According to r2SCAN meta-GGA, an O atom (neighbours Ga at 1.96 Å (which has 5 O), Zn at 2.09 Å (6 O), In at 2.19 Å (6 O), In at 2.23 Å (6 O)) in amorphous InGaZnO$_4$ generated with a cooling rate of 270 K/ps (defect-free, quenched sample 7) (remark: not checked against measurements; a learned potential made the glass) has an initial-state ΔBE(O 1s) vs. the O mean in the defect-free film of -0.35 eV.